Simulation summary

Within r²SCAN with HSE06 band edges, Si_Ga in zinc gallium selenide (P4̄2m, No. 111) is found to have a transition level ε(1+/0) measured from the VBM of 2.15 eV and a transition level ε(1+/0) measured down from the CBM of 0.02 eV. Within r²SCAN+rVV10, the (110) face of cubic barium chloride (Fm3̄m, No. 225) (BaCl₂-terminated, with BaCl₂ beneath) is found to have a surface energy γ of 0.4 J m⁻². Br_Se in GeAsSe (C2/m, No. 12) (optimal growth conditions for forming the defect) was studied in r²SCAN+rVV10 with HSE06 band edges (remark: further charges may be stable), where its formation energy with the Fermi level at midgap equals 1.24 eV. Within r2SCAN, vacancy-assisted diffusion of substitutional Sc on In sites in bixbyite indium(III) oxide (q=-3) (remark: this method missed its lab check) is found to have a ΔE_m for three-dimensional migration of 2.23 eV. The (011) face of SrLaAuTe₂S (Cmcm, No. 63) (terminated by Au (out of AuTe), with Te (out of AuTe) and S beneath, from the bulk band edges) was studied in r²SCAN+rVV10, where its EA equals 4.3 eV. Within r2SCAN, a substitutionally disordered alloy of Ag₁.₂₅Cu₀.₇₅CdGeS₄ (Pmn2₁, No. 31) is found to have an enthalpy of mixing of 8.5 meV/atom, a regular solution parameter Ω of 0.146 eV per shared site, a ρ of 4.74 g/cm3 and a volume expansion relative to Vegard's rule of -0.2 %. O_N in lithium aluminum nitride (Ia3̄, No. 206) (crystallographic site 8a located at 0, 0, 0) was studied in r²SCAN with HSE06 band edges (remark: further charges may be stable), where its transition level ε(1+/0) measured from the VBM equals 4.08 eV and its transition level ε(1+/0) measured down from the CBM equals 0.07 eV. Within HSE06, interstitial F next to interstitial O in 4H-SiC (P63mc) (remark: shallow levels aren't counted) is found to have a maximum stable charge of 1 e and a minimum stable defect charge q of -1 e. Sn_Tl in KTlO₂ (R3̄m, No. 166) was studied in DD-RSH-CAM (remark: further charges may be stable), where its transition level ε(1+/0) measured from the VBM equals 2.97 eV and its transition level ε(1+/0) measured down from the CBM equals 0.03 eV. The (110) face of tapiolite iron(II) tantalate (terminated by 2 O, with O beneath) was studied in r²SCAN+U, where its energy of filled surface states above the top of the valence band equals 0.85 eV and its scalar surface stress ½ Tr f (positive if tensile) equals 0.3 N/m. Within r²SCAN with HSE06 band edges, La_Ca in aragonite (calcium carbonate) is found to have a transition level ε(1+/1−) measured from the VBM of 4.27 eV and a transition level ε(1+/1−) measured down from the CBM of 1.94 eV. The (101) face of K2NiF4-type La₂NiO₄ (NiO-terminated, with O beneath and, on the other side, O-terminated, with La beneath) was studied in r²SCAN+U, where its average surface energy of the two slab faces equals 0.96 J m⁻² and its mean direction-averaged surface stress (tensile positive) equals 0.4 N/m. InGaSeS (P3̄m1, No. 164) was studied in r²SCAN+rVV10, where its E_exfol equals 15.4 meV/Å^2, its per-atom exfoliation energy equals 48 meV/atom, its vacuum level difference between the two sides of the monolayer equals 0.53 eV and its vertical distance between the top and bottom atoms of a layer equals 4.97 Å. YAlSe₃ (Ama2, No. 40) was studied in HSE06, where its calculated monolayer band gap equals 2.77 eV. Within r2SCAN, the (10-14) surface of Zr2NiAs2 (P63/mmc) (ending in As over Zr) is found to have a Δz of surface As (positive away from the slab center) of 0.00 Å. CaAu2F12 (P-4m2) was studied in r²SCAN+rVV10, where its E_exfol equals 10.0 meV/Å^2, its per-atom exfoliation energy equals 24 meV/atom, its exfoliation energy for a more favorable stacking order equals 10.4 meV/Å^2 and its monolayer IP equals 10.28 eV.